{"compound": "CdBiO2At", "space_group": "P21/m", "method": "r²SCAN+rVV10", "electron effective mass [m₀]": 0.46}
{"compound": "NpNd3Tl3S8", "space_group": "R-3m", "method": "r²SCAN+rVV10", "electron effective mass [m₀]": 4.10}
{"compound": "RbYHgO3", "space_group": "P21/m", "method": "r2SCAN", "electron effective mass [m₀]": 1.00}
{"compound": "CuRa2Cl6", "space_group": "P21/c", "method": "r²SCAN+rVV10", "electron effective mass [m₀]": 33.00}
{"compound": "monoclinic YO2H", "method": "r2SCAN", "electron effective mass [m₀]": 0.52}
{"compound": "MgIn2Se4", "space_group": "Fd-3m", "method": "r²SCAN+rVV10", "electron effective mass [m₀]": 0.33}
{"compound": "Sr3N2", "space_group": "C2/m", "method": "r2SCAN", "electron effective mass [m₀]": 0.28}
{"compound": "C6H14Cl2CuN6O4", "space_group": "P21/c", "method": "r²SCAN+rVV10", "electron effective mass [m₀]": 33.00}
{"compound": "AuAsS", "space_group": "Pca21", "method": "r²SCAN+rVV10", "electron effective mass [m₀]": 0.40}
{"compound": "CeHTe", "space_group": "P-6m2", "method": "r2SCAN", "electron effective mass [m₀]": 2.10}
{"compound": "AcPr2K3S6", "space_group": "C2/m", "method": "r²SCAN+rVV10", "electron effective mass [m₀]": 0.59}
{"compound": "K2Na2ThO4", "space_group": "C2/m", "method": "r2SCAN", "electron effective mass [m₀]": 0.67}
{"compound": "SnS", "space_group": "P3m1", "method": "r²SCAN+rVV10", "electron effective mass [m₀]": 0.39, "experiment": "SnS (Pnma): electron mass 0.45 m_e (density-of-states, approximate)"}
{"compound": "CuP2", "space_group": "P21/c", "method": "r2SCAN", "electron effective mass [m₀]": 0.72}
{"compound": "VSn2CsF8", "space_group": "P-1", "method": "r²SCAN+U", "electron effective mass [m₀]": 50.00}
{"compound": "X2-Sc2SiO5", "space_group": "C2/c", "method": "r2SCAN", "electron effective mass [m₀]": 3.90}